Simulation summary

With r²SCAN ΔSCF on r²SCAN+rVV10 geometries, we obtain for an S atom (bonded to 2 H, and to Hf of the surface) of intact adsorbed H2S on fluorinated monoclinic HfO2(-111), with 18.3 F per nm² (coverage 0.76 per nm²) (remark: not checked against measurements; the surface is metastable, as it has a lower form; a bond of the surface opens) a ΔE_B(S 2p3/2) relative to S bound to 2 H in H2S(g) of 0.30 eV, a ΔBE_initial(S 2p3/2) vs. S bonded to 2 H in H2S(g) of 1.94 eV and an electronic relaxation part of the sulfur 2p3/2 XPS shift, referenced to S attached to 2 H in H2S vapour of -1.64 eV.
With rev-vdW-DF2, we obtain for the band of the C-C stretch of CH3 bonded to C (mixed with the N-C stretch of CH2 bonded to C and N; the lower in wavenumber of 2 such; one mode per cell) at the reacting site after the step O-H* + (O)2Hf(NEtMe)2* → (O)3Hf(NEtMe)* + HNEtMe (earlier: Hf(NEtMe)4 binds at O-H and loses NEtMe as HNEtMe, then the grafted group loses NEtMe as HNEtMe to another O-H) on OH-terminated amorphous SiO2 (4.1 OH nm⁻²) (cell covering 1.5 square nanometres) (remark: such values missed their lab check in r2SCAN+rVV10; one small patch, and a learned potential made the glass; the product may have lower forms) a band position (harmonic approximation) of 873 cm⁻¹.